Formula, Symmetry, Case, Functional, Remark, Result
reaction MoCp(CO)2(NO)* → MoCp(CO)2* + NO* on Mo(110) precovered with 9.1 CO per nm², -, surface cell area 1.75 nm², harmonic transition-state theory on optB88-vdW//rev-vdW-DF2, "the same calculation in rev-vdW-DF2 missed its lab check on clean surfaces' barriers; the barrier may be too high, as the path starts above the reactants' lowest state; the saddle has no imaginary mode on a rigid slab; a lower path, on which other bonds change too, may exist; any barrier to entering the layer is left out; may be too fast, as any rise to the separated fragments isn't counted", "base-10 logarithm of the reaction probability per incident gas molecule at 300 °C, if not blocked by the layer 0.0"
zero-bias junction of FE Hf0.5Zr0.5O2(001) (Pca2_1) with Ti-terminated TiN(111) on both sides, -, "8 cation planes thick, ordered alloy, rock-salt TiN strained to fit the film, abrupt single-domain model, polarization counted from cubic fluorite, with Ti in place of all the outermost cations at its top interface, at the bottom electrode", PBEsol with a finer k-mesh on r2SCAN+rVV10 geometries, the same calculation in r2SCAN+rVV10 missed its lab check; sensitive to spin; electrons in the film probably pin an interface's barrier; includes any change in the interface's bonding, change in electron barrier height on polarisation reversal (pointing away from the electrode minus towards it) 0.39 eV
AlSb (F-43m) at a substitutional O doping level of 5.4×10²⁰ cm⁻³ (Sb-site dopant fraction x = 3.12%), -, "neutral dopant superlattice, lattice fixed at the undoped r2SCAN+rVV10 value, 3m site, without SOC", HSE06 on r2SCAN geometries, not checked against measurements, "doping-induced valence-band-edge shift ΔEv for the lowest split component (majority spin) -0.101 eV; spectral weight of the lowest level of the split valence band edge (majority spin) 18 %; energy of the second-lowest majority-spin VBM-derived level relative to the undoped VBM -0.043 eV; host VBM character of the second-lowest VBM-derived majority-spin level 58 %; dopant-induced energy shift of the third-lowest component of the split VBM, majority-spin channel 0.130 eV; majority-spin spectral weight of the third-lowest level of the split top of the valence band 11 %"
the reaction SiH3CH3* → CH3* + SiH3* on Si-terminated Mo3Si(110) precovered with 5.9 I per nm², -, 1.35 nm² cell, harmonic transition-state theory on rev-vdW-DF2, "this method missed its lab check on clean surfaces' barriers; the layer rearranges into a higher form than its reference, and a lower one may exist", "decadic logarithm of the forward rate coefficient in s⁻¹ at 200 °C -6.4; decadic logarithm of the forward rate coefficient in s⁻¹ at 300 °C -3.7; decadic logarithm of the forward rate coefficient in s⁻¹ at 400 °C -1.8; base-10 logarithm of the reaction probability per incident gas molecule at 300 °C, if not blocked by the layer -16.7"
interstitial-type O defect near the boundary of non-crystalline HfO2 on non-crystalline InGaZnO4, -, "a-HfO2, 0.8 Å from interface 2, neighbours 1 Hf + 1 In + 1 O at q = 0, 3 Hf + 1 In at q = -2", DFT-HSE06, one site in one model; a metastable level; this method missed its lab check, "(0/-1) charge transition level above the a-InGaZnO4 VBM 2.42 eV; thermodynamic transition level (0/-1), energy below the conduction band minimum of amorphous InGaZnO4 0.20 eV; (0/-1) charge transition level above the a-HfO2 VBM 1.92 eV; thermodynamic transition level (0/-1), energy below the conduction band minimum of amorphous HfO2 3.64 eV"
wurtzite-structure ZnO with 12.5% cation-site occupancy by yttrium and 6.25% charge-compensating metal-site vacancies, -, "zero stress, one Zn39Y6O48 special quasirandom structure (SQS)", r2SCAN+rVV10, not checked against measurements, clamped static relative permittivity perpendicular to the c axis 11.27; ε33^S (static) 10.82
RhSi, Pnma, "Ni diffusing by the vacancy mechanism, Si sublattice, paired with V_Si, lattice parameters b < a < c", DFT-r2SCAN, this method missed its lab check, diffusion activation energy at constant vacancy concentration 0.36 eV
4H-SiC, P63mc, "Be on Si's site next to N on C's site, 4H polytype, charge 0, spin 1/2, on the hexagonal site of C and the hexagonal site of Si, about Cs symmetry, nucleus: Be with 2 C at 1.81 to 1.82 Å and 1 N at 1.89 Å, part of the defect, 2.22 Å from the atom with the most spin", DFT-HSE06, -, isotropic hyperfine coupling constant for ⁹Be 4.12 MHz; ⁹Be dipolar HFC constant A_dip (A∥ = A_iso + 2A_dip) -1.67 MHz; N↑ − N↓ in the atom's Voronoi cell 0.064 electrons; Ns↑ − Ns↓ in the atom's PAW sphere -0.002 electrons; l = 1 component of the spin population in the atom's PAW sphere 0.028 electrons
rutile SnO2, P42/mnm, "Ni on Sn's site, charge +1, spin 1/2, about C2v symmetry, nucleus: Sn with 6 O at 2.05 to 2.09 Å, 3.63 Å from the atom with the most spin, mean of 2 alike", DFT-HSE06, the isotropic part lacks core polarization, isotropic ¹¹⁹Sn hyperfine coupling constant A_iso 23.3 MHz; axial component b of the tin-119 hyperfine tensor (A∥ = A_iso + 2b) -0.40 MHz
m-HfO2, -, "vacancy–vacancy defect pair (v_Hf–v_O), 3-fold Hf-coordinated O site, mean distance 2.08 Å, total magnetic moment 0 μB for q = 0 and 1 μB for q = -1, metastable configuration for q = 0", HSE06 + one-dimensional multiphonon theory, "one charge is never the lowest (negative U); the carrier changes its orbital on the way; one vibration describes it poorly; the host also self-traps holes; other routes probably dominate; such values missed their lab check badly, and real capture can be far faster", "σp(T = 300 K) for direct multiphonon capture of a hole at a defect of charge -1 1e-23 cm²; σp(T = 450 K) for direct multiphonon capture of a hole at a defect of charge -1 1.9e-21 cm²; direct multiphonon hole capture coefficient at 300 K for the defect in charge state -1 6.6e-17 cm³/s; Ea(σp) near 300 K, q = -1 before capture 0.40 eV"
"hydroxylated hexagonal La2O3(0001), with 10.0 OH per nm²", -, "band of the O-H stretch of weakly hydrogen-bonded OH bonded to three La (the higher in wavenumber of 2 such; one mode per cell) at the reacting site before the step O-H* + O-HfCl3* → (O)2HfCl2* + HCl (earlier: HfCl4 binds at O-H and loses Cl as HCl), 1.2 nm² cell", r2SCAN+rVV10, such values missed their lab check in r2SCAN+rVV10; one of several forms of this termination, band position (harmonic approximation) 3757 cm^-1; harmonic vibrational frequency upon H-to-D isotopic substitution 2734 cm^-1
balanced reaction W(CO)6(g) + 6 H2O(g) ⟶ W(s) + 6 H2(g) + 6 CO2(g), -, -, ωB97M(2) with measured sublimation enthalpies, the same calculation in ωB97M-V missed its lab check, reaction enthalpy at 298 K 0.75 eV
"diamond(111), with one H on each top C atom, after replacing 13.7 H per nm² by F", -, "removal of one surface atom as CF(g), 0.88 nm² surface cell", rev-vdW-DF2//r2SCAN+rVV10, not checked against measurements; an upper bound, "energy of removal at the most favourable site found, using surface ligands where any are needed 9.23 eV"
bixbyite In2O3, Ia-3, "Er on the In site, Wyckoff 24d, CN = 6 (O), d_avg = 2.19 Å", DFT-HSE06, a further charge may be stable, only thermodynamically stable charge state 0.00 e
the reaction SiHCl3* → SiCl3* + H* on Si-terminated C54-TiSi2(111) precovered with 8.8 Br per nm², -, 1.36 nm² cell, RPBE//rev-vdW-DF2, the layer has a lower arrangement that the search missed; the surface itself rearranges; the search may have missed a lower arrangement of the layer; may include a further rebuilding of the surface; the layer is metastable; the clean surface's value is doubtful, difference in gas-referenced transition-state energy between the covered and clean surfaces (covered − clean) 1.96 eV
vacancy on the Ga site near the interface of Al2SiO5 and GaN (0001), -, "3.5 Å deep in GaN, interface 1, Ga-face (0001) GaN/Al2SiO5", DFT-r2SCAN, one site in one model; a metastable level in HSE06; the same calculation in HSE06 missed its lab check, 0/-1 trap level above the GaN valence band edge 1.04 eV; -1/-2 trap level above the GaN valence band edge 1.40 eV
beta-Si3N4, -, "Rh on the Si site, charge -2, spin 3/2, about Cs symmetry, nucleus: N with 3 Si at 1.70 to 1.75 Å, 4.53 Å from the atom with the most spin, mean of 2 alike", DFT-HSE06, -, nitrogen-14 hyperfine interaction tensor eigenvalue closest to zero 1.19 MHz; principal component of A(¹⁴N) with the second-largest magnitude 1.19 MHz; largest-magnitude principal value of the ¹⁴N hyperfine tensor 1.60 MHz; core polarisation term of the ¹⁴N isotropic HFCC -0.06 MHz
Si on W's site in amorphous W50Si20N30, -, mean over sites, PBEsol on r2SCAN geometries, not checked against measurements; a learned potential made the glass; some hops don't start from their lowest state; sites were chosen for an easy hop of the host's atom, vacancy exchange barrier with a neighboring W vacancy 0.54 eV
MoO2Cl2 on clean InAs(110), -, associative (non-dissociative) adsorption at 0.64 nm⁻², RPBE-D3//r2SCAN+rVV10, the same calculation in r2SCAN+rVV10 missed its lab check, adsorption energy E_ads (negative = exothermic) -1.20 eV
LaSi2, I41/amd, "silicon atoms randomly occupying lanthanum lattice sites, 6.2 defects per 100 lattice sites, i.e. 19% of the La sublattice", DFT-PBEsol, many defects may have changed form on relaxing; not fully relaxed, "electronic density of states at the Fermi energy, N(EF) 0.50 states/(eV atom)"
wurtzite AlN, P63mc, "Si on Al's site next to a vacancy of Al, net spin 2 μB at charge +2 and 3 μB at charge +1, in a metastable form at charge +2", DFT-r2SCAN, "may be a broken-symmetry spin state; the spin is unsure; the pair isn't bound at some charges; one charge would lose its carrier to a band; such barriers missed their lab check, and real ones can be far lower", "Eb,p (classical, CC diagram, q = +1 before capture) 0.36 eV"
amorphous Ga-Zn oxide (Ga:Zn = 5:1), -, "O atom (bonded to 3 Ga; 2.76 Å from the defect) at an O vacancy (charge 0; the missing O was bonded to 3 Ga; nearest metals Ga at 1.6 Å, Ga at 1.6 Å, Ga at 2.9 Å, Zn at 3.7 Å and Ga at 3.7 Å)", HSE06 on r2SCAN geometries, such values missed their lab check; a learned potential made the glass, ¹⁷O C_Q 5.63 MHz
gaseous Y(SiH3)Cl2, -, name: dichloro(silyl)yttrium, binary-encounter-Bethe (BEB) theory on G0W0 levels//ωB97X-D3(BJ), not checked against measurements, peak electron-impact TICS 16.6 Å²; electron energy E_max at peak ionization cross section 62 eV
F atom on Si-terminated IrSi(011) with axes b < a < c and an existing F coverage of 10.2 nm⁻², -, surface cell area 1.57 nm², rev-vdW-DF2, the surface itself rearranges; the layer rearranges into a lower form than its reference; an adsorbed state may be short-lived; the layer has a lower arrangement that the search missed; the search may have missed a lower arrangement of the layer; may include a further rebuilding of the surface, nearest surface Si distance from adsorbate F 1.60 Å
rutile GeO2, P42/mnm, "Fe interstitial, under the most favourable growth conditions for the dopant, Δμ_Fe = -0.22 eV relative to the elemental phase", r2SCAN with HSE06 band edges, a lower state may be missing; not checked against measurements, ΔHf (EF = E_VBM + Eg/2) 2.51 eV
amorphous SiO2/amorphous InGaZnO4 heterostructure, -, In atom (bonded to 4 O at 2.12 to 2.18 Å and 1 N at 2.14 Å; bonded to the added N; 0.9 Å into the amorphous InGaZnO4 from the interface) at an O vacancy with added NH (charge 0; 1.6 Å into the amorphous InGaZnO4 from the interface) in a stack, r2SCAN ΔSCF on HSE06 geometries, atoms' shifts narrowly missed their lab check; one small model of the interface, core-level shift (CLS) of In 3d from its mean binding energy inside the pristine (defect-free) amorphous InGaZnO4 0.76 eV
AlV2C, P63/mmc, Cr on the Al site, optB86b-vdW on r2SCAN geometries, -, μ(Cr) 1.73 μ_B
HfB2, P6/mmm, -, DFT-r2SCAN, -, "bulk modulus B (uniform strain, no internal relaxation) 262 GPa"
"AlH(CH3)2(ads) → AlH(CH3)(ads) + CH3(ads) on Al3Ta(110) (Al termination, Al precoverage 17.2 nm⁻²)", -, surface cell area 1.4 nm², r2SCAN+rVV10//rev-vdW-DF2, "the same calculation in rev-vdW-DF2 missed its lab check on clean surfaces' barriers; the surface itself rearranges; the barrier may be too high, as the path starts above the reactants' lowest state", reverse activation energy relative to the separately adsorbed products 0.04 eV
the aqueous cleavage of the Si-O bond of Si(OSiH3)(OH)2-OSiH3 (a cluster model of SiO2) by water, -, "2 further explicit waters, in pure water, associative path", ωB97M-V/C-PCM//B3LYP-D4, this method missed its lab check; the change with temperature is unreliable, log10 of the Eyring rate constant per bond (s⁻¹) in pure water at 80 °C -3.4; log10 of the Eyring rate constant per bond (s⁻¹) in pure water at 160 °C -2.4
MoHF5 + SiH4 → MoH2F4 + SiH3F (gas-phase ligand exchange), -, -, transition-state theory with Eckart tunneling on PBE0-D3(BJ)//ωB97X-D3(BJ), not checked against measurements; a lower saddle may exist, log₁₀ of the rate coefficient in cm³ molecule⁻¹ s⁻¹ at 100 °C in the high-pressure limit -21.7; log₁₀ of the rate coefficient in cm³ molecule⁻¹ s⁻¹ at 200 °C in the high-pressure limit -19.9; log₁₀ of the rate coefficient in cm³ molecule⁻¹ s⁻¹ at 300 °C in the high-pressure limit -18.8; log₁₀ of the rate coefficient in cm³ molecule⁻¹ s⁻¹ at 400 °C in the high-pressure limit -17.9
the reaction AlH(CH3)Cl* → Al(CH3)Cl* + H* on Al/Cu-terminated η2-CuAl(001) (axes b < c < a), -, -, r2SCAN+rVV10//rev-vdW-DF2, the same calculation in rev-vdW-DF2 missed its lab check, activation energy from the adsorbed reactant 0.86 eV; apparent activation energy relative to the gas-phase reactant -1.41 eV